Simulation summary

cadmium metaborate (CdB₂O₄) in I4/m, lattice fixed to that of MgB₂O₄ by DFT-r2SCAN → electron band mass 0.55 m_0
ScTaN₂O in Fmmm by DFT-HSE06 (remark: doubtful) → electron band mass 1.13 m_0
SiH3F in P21/c by rVV10 → electron band mass 0.80 m_0
Mg₃ZnPb₂S₄Se₂ in P1 by DFT-PBEsol → electron band mass 0.59 m_0
C₈H₁₀N₁₄O₄ in P1̄, ε_biax = +2% in the (001) plane, all other strains zero by r²SCAN+D3(BJ) (remark: doubtful) → electron band mass 4.41 m_0
C26H16O2 in P21/c, +1% biaxial strain in the (010) plane by r²SCAN+D3(BJ) → electron band mass 1.56 m_0
Al₆Se₅S in P3m1 by HSE06+D3 → electron band mass 0.50 m_0
Mg₂Hg₂ZnTe₅ in I4̄m2 by OFR2 → electron band mass 0.09 m_0